{"compound": "AlGa2In3P6", "space_group": "Pm", "system": "+6.75% [010]/[100] shear strain", "method": "DFT (PBEsol)", "mh* (harmonic average over directions) [m_0]": 0.209, "strain energy [meV per atom]": 16.75, "τ [GPa]": 3.506}
{"compound": "MoSrS4", "space_group": "I41/amd", "system": "(001)-plane biaxial strain: +1.5%", "method": "TASK", "mh* (harmonic average over directions) [m_0]": 2.182}
{"compound": "MgBr2", "space_group": "I-42d", "method": "DFT (PBEsol)", "remark": "doubtful", "mh* (harmonic average over directions) [m_0]": 3.497}
{"compound": "UCs2S4", "space_group": "I4/mmm", "method": "DFT (PBEsol)", "mh* (harmonic average over directions) [m_0]": 0.820, "Voigt–Reuss–Hill shear modulus [GPa]": 12.87, "E_VRH [GPa]": 33.68, "elastic stiffness coefficient c11 [GPa]": 92.46, "elastic stiffness coefficient c12 [GPa]": 11.38}
{"compound": "YbOCl", "space_group": "R-3m", "system": "-2% uniaxial strain along [11-20]", "method": "r2SCAN+D3(BJ)", "remark": "4f levels left out", "mh* (harmonic average over directions) [m_0]": 1.863, "strain energy [meV per atom]": 3.117, "axial stress under uniaxial loading (tensile positive) [GPa]": -2.692}
{"compound": "C3H9ClSi", "space_group": "P21/m", "system": "0.5 GPa", "method": "HSE06+D3", "remark": "doubtful", "mh* (harmonic average over directions) [m_0]": 1.920}
{"compound": "HfO2", "space_group": "Pa-3", "method": "MS2", "remark": "doubtful", "mh* (harmonic average over directions) [m_0]": 1.251}
{"compound": "LuAlLa2O6", "space_group": "Pm", "method": "r2SCAN meta-GGA", "remark": "doubtful", "mh* (harmonic average over directions) [m_0]": 2.131}
{"compound": "CF4 phase II", "system": "1.5 GPa", "method": "r2SCAN+D3(BJ)", "remark": "doubtful: two programs disagree under rVV10", "mh* (harmonic average over directions) [m_0]": 6.698}
{"compound": "Be2Si2BiAs3", "space_group": "C2", "method": "r2SCAN meta-GGA", "mh* (harmonic average over directions) [m_0]": 0.202, "median photon energy of the optical transitions [eV]": 4.226}
{"compound": "NaAs3O4I2", "space_group": "Amm2", "method": "DFT (PBEsol)", "mh* (harmonic average over directions) [m_0]": 0.544}
{"compound": "Mg5Hg3S7Se", "space_group": "P3m1", "system": "(0001)-plane biaxial strain: -2%", "method": "r2SCAN meta-GGA", "mh* (harmonic average over directions) [m_0]": 0.508, "strain energy [meV per atom]": 5.953, "mean in-plane stress σ∥ (positive = tensile) [GPa]": -1.950}